Computed values

Calculations on RuCo₄In₂Ga (I4mm, no. 107) with PET-OMat-S (machine-learned potential) yield a highest zone-centre vibration of the computed cell of 239.6 cm⁻¹ and an energy of mixing from RuCo4Ga3 and RuCo4In3 in the P4/mmm structure of 39.78 meV/atom. With EAM (force field), we obtain for NiPd₇Al₈ (R3, no. 146) a highest zone-centre vibration of the computed cell of 300.6 cm⁻¹ and an energy of mixing from PdAl and NiAl in the P213 structure of 0.430 meV/atom. Calculations on Co₄Ag₄Cu₃Ru (Cm, no. 8) with MACE-MPA-0 (machine-learned potential) yield a highest zone-centre vibration of the computed cell of 234.8 cm⁻¹. With PET-OMAD-S+D3(BJ) (machine-learned potential), we obtain for Zn₃Hg₅Se₄Te₄ (Cm, no. 8) a highest zone-centre vibration of the computed cell of 222.9 cm⁻¹ and an energy of mixing from Zn2SeTe and Hg2SeTe in the P3m1 structure of 10.28 meV/atom. Calculations on AgAu₃Hg₄Se₄ (P1̄, no. 2) with PET-MAD-S 1.6 (machine-learned potential) yield a highest zone-centre vibration of the computed cell of 225.7 cm⁻¹. Calculations on Zn2In4Se7S (Pm) with MACE-MPA-0+D3(BJ) (machine-learned potential) yield a highest zone-centre vibration of the computed cell of 265.1 cm⁻¹ and an energy of mixing from ZnIn2S4 and ZnIn2Se4 in the R3m structure of 2.412 meV/atom. With MACE-MPA-0 (machine-learned potential), we obtain for CsRbC₂O₂ (Cmcm, no. 63) a highest zone-centre vibration of the computed cell of 1952 cm⁻¹. With SevenNet-l3i5 (machine-learned potential), we obtain for SrMg5Sn2O (Cm) a highest zone-centre vibration of the computed cell of 501.1 cm⁻¹ and an energy of mixing from Sr6Sn2O and Mg6Sn2O in the P-3m1 structure of 40.23 meV/atom. With MACE-MPA-0+D3(BJ) (machine-learned potential), we obtain for SrSbO₃ (R3, no. 146) a highest zone-centre vibration of the computed cell of 666.4 cm⁻¹. Calculations on Na₃AuCo₄O₈ (Imm2, no. 44) with PET-OMAD-S (machine-learned potential) yield a highest zone-centre vibration of the computed cell of 629.8 cm⁻¹. Calculations on Cs4K3RbHg4Te4 (P222) with MACE-MPA-0 (machine-learned potential) yield a highest zone-centre vibration of the computed cell of 120.0 cm⁻¹ and an energy of mixing from CsRbHgTe and CsKHgTe in the P4222 structure of 2.224 meV/atom. Calculations on Mn₄Ir₂Rh₄Pt₂AlGa₃ (Fmm2, no. 42) with SevenNet-0 (machine-learned potential) yield a highest zone-centre vibration of the computed cell of 249.5 cm⁻¹ and an energy of mixing from Mn2IrRh2PtAl2 and Mn2IrRh2PtGa2 in the P-4m2 structure of -1.017 meV/atom. Calculations on YGaN₂ (P3₁21, no. 152) with PET-OMAD-S (machine-learned potential) yield a highest zone-centre vibration of the computed cell of 739.7 cm⁻¹. With PET-OMat-S+D3(BJ) (machine-learned potential), we obtain for Cd₃ZnSTe₂Se (Pm, no. 6) a highest zone-centre vibration of the computed cell of 248.9 cm⁻¹ and an energy of mixing from Cd3ZnSTe3 and Cd3ZnSSe3 in the Amm2 structure of 17.58 meV/atom. With WC, we obtain for Mg₃HgSe₄ (P4̄3m, no. 215) a highest zone-centre vibration of the computed cell of 310.0 cm⁻¹, a Poisson's ratio (Hill average) of 0.381, a longitudinal speed of sound in a polycrystal of 3.854 km/s, a transverse speed of sound in a polycrystal of 1.689 km/s and an elastic Debye temperature of 188.7 K. With PET-OMat-S (machine-learned potential), we obtain for Co₂Au₁₀InSn₃ (Cm, no. 8) a highest zone-centre vibration of the computed cell of 159.1 cm⁻¹. With Stillinger-Weber (force field), we obtain for Cd₂Zn₄S₂Te₃Se (C2, no. 5) (remark: doubtful: it relaxed to a cell whose proportions differ from the given one's by over 8%) a highest zone-centre vibration of the computed cell of 397.9 cm⁻¹. With PET-OMat-S+D3(BJ) (machine-learned potential), we obtain for CdHg₆SeTeS₅ (Cm, no. 8) a highest zone-centre vibration of the computed cell of 273.1 cm⁻¹ and an energy of mixing from CdHg6SeTe6 and CdHg6SeS6 in the Imm2 structure of 4.099 meV/atom. Calculations on HfZrTi2Nb4Ge4 (Amm2) with MACE-MPA-0 (machine-learned potential) yield a highest zone-centre vibration of the computed cell of 247.4 cm⁻¹ and an energy of mixing from HfTiNb2Ge2 and ZrTiNb2Ge2 in the I4mm structure of 0.163 meV/atom. With SevenNet-0+D3(BJ) (machine-learned potential), we obtain for H₂Al₂TeSeO₁₀ (C2, no. 5) a highest zone-centre vibration of the computed cell of 3628 cm⁻¹. Calculations on Au₄Bi₄O₄Se₃S (Imm2, no. 44) with SevenNet-l3i5 (machine-learned potential) yield a highest zone-centre vibration of the computed cell of 433.4 cm⁻¹ and an energy of mixing from AuBiOS and AuBiOSe in the Cmme structure of 1.994 meV/atom. With MACE-MPA-0 (machine-learned potential), we obtain for CoAg3Ti2Al2 (C222) a highest zone-centre vibration of the computed cell of 287.7 cm⁻¹. With PET-MAD-S 1.6 (machine-learned potential), we obtain for Ca₃MgCuSe₅ (Imm2, no. 44) a highest zone-centre vibration of the computed cell of 249.4 cm⁻¹. Calculations on Cu₄NiAgAl₆ (I4/mmm, no. 139) with EAM (force field) (remark: doubtful: it relaxed to a cell whose proportions differ from the given one's by over 8%) yield a highest zone-centre vibration of the computed cell of 291.0 cm⁻¹. Calculations on Ti₄CoNi₃ (Amm2, no. 38) with SevenNet-0 (machine-learned potential) yield a highest zone-centre vibration of the computed cell of 259.3 cm⁻¹. With SevenNet-0 (machine-learned potential), we obtain for LaUAs₂ (P4/mmm, no. 123) a highest zone-centre vibration of the computed cell of 162.2 cm⁻¹ and an energy of mixing from UAs and LaAs in the Fm-3m structure of 50.91 meV/atom. Calculations on BaSrHfSe₄ (Pm, no. 6) with MACE-MPA-0+D3(BJ) (machine-learned potential) yield a highest zone-centre vibration of the computed cell of 259.0 cm⁻¹. Calculations on Nb2Mo3WCr2N4 (I4mm) with SevenNet-l3i5 (machine-learned potential) yield a highest zone-centre vibration of the computed cell of 844.9 cm⁻¹ and an energy of mixing from NbMo2CrN2 and NbW2CrN2 in the P4mm structure of 13.58 meV/atom. Calculations on BaSrZr₂O₆ (Imm2, no. 44) with MACE-MPA-0 (machine-learned potential) yield a highest zone-centre vibration of the computed cell of 740.9 cm⁻¹ and an energy of mixing from SrZrO3 and BaZrO3 in the Imma structure of 9.136 meV/atom. With MACE-MPA-0 (machine-learned potential), we obtain for BiSbGa₂O₆ (Cm, no. 8) a highest zone-centre vibration of the computed cell of 655.5 cm⁻¹. Calculations on Ge (I4/mmm) with PET-MAD-S 1.6 (machine-learned potential) yield a highest zone-centre vibration of the computed cell of 298.6 cm⁻¹. With PET-OMAD-S+D3(BJ) (machine-learned potential), we obtain for RbK₃Te₂Br₈I₄ (Pm, no. 6) a highest zone-centre vibration of the computed cell of 200.9 cm⁻¹ and an energy of mixing from K2TeBr4I2 and Rb2TeBr4I2 in the C2/m structure of 1.045 meV/atom.